[DFT (PBEsol)] CuPt-type In0.5Al0.5P: mh* (harmonic average over directions) = 0.248 mₑ
[DFT (PBE)] Zr2PtNiSn2 (R3m), +3% uniaxial strain along [1-100]: mh* (harmonic average over directions) = 0.562 mₑ, E_strain = 9.133 meV atom⁻¹, σ (uniaxial, tension positive) = 4.719 GPa
[rev-vdW-DF2] ScAlO3 (scandium aluminate) (R3m), ε_[11-20] = +2%, uniaxial: mh* (harmonic average over directions) = 0.904 mₑ, E_strain = 2.627 meV atom⁻¹, σ (uniaxial, tension positive) = 4.053 GPa
[DFT (PBEsol)] Sc2In2GaN5 (R3m): mh* (harmonic average over directions) = 0.440 mₑ
[GFN1-xTB (tight binding)] SnSi6C7 (I-4m2): mh* (harmonic average over directions) = 1.008 mₑ
[DFT (PBE)] Mg2SnSiN4 (C2), at 8 GPa (remark: doubtful): mh* (harmonic average over directions) = 3.889 mₑ
[DFT (LDA)] ordered SnS1.75Se0.25 (R3m) (remark: doubtful): mh* (harmonic average over directions) = 0.782 mₑ
[DFT (PBEsol)] ZnCdGeSiO6 (R3), ε_[0001] = +2%, uniaxial (remark: doubtful): mh* (harmonic average over directions) = 2.214 mₑ
[MS2] CsLi3S2 (P-3m1): mh* (harmonic average over directions) = 2.687 mₑ, Voigt–Reuss–Hill shear modulus = 4.02 GPa, Hill-averaged Young's modulus = 10.38 GPa, elastic stiffness coefficient c11 = 14.79 GPa, elastic stiffness coefficient c12 = 7.37 GPa
[PBEsol+D3] wurtzite magnesium oxide (P6_3mc), at 1.5 GPa: mh* (harmonic average over directions) = 0.840 mₑ
[DFT (PBEsol)] Mg2Cd2SSeTe2 (Pmm2): mh* (harmonic average over directions) = 0.295 mₑ
[WC] W2Mo2S7Se (Pm), -3% strain along [010], no Poisson relaxation: mh* (harmonic average over directions) = 0.757 mₑ
[GLLB-SC] CuPt-type In0.5Ga0.5P, +3% (0001) biaxial strain: mh* (harmonic average over directions) = 0.403 mₑ
[DFT (LDA)] CdBr2, sheet, on the lattice of HgBr2 (remark: doubtful): mh* (harmonic average over directions) = 1.179 mₑ
[DFT (PBE)] InGa2Al3P6 (P31m): mh* (harmonic average over directions) = 0.305 mₑ, Voigt–Reuss–Hill shear modulus = 44.17 GPa, Hill-averaged Young's modulus = 111.1 GPa, elastic stiffness coefficient c11 = 141.5 GPa, elastic stiffness coefficient c12 = 51.20 GPa
[DFT (PBEsol)] Cd5S4Se (R3m), +0.8% biaxial strain in the (10-10) plane (remark: doubtful: the differences between the cells may be largely numerical noise or rounding): mh* (harmonic average over directions) = 0.289 mₑ